Simulation summary

DFT (LDA) predicts that Cd4GeTe5 (R-3m, #166) has an average DOS within approximately ±0.2 eV of the Fermi level of 0.328 states/eV per atom.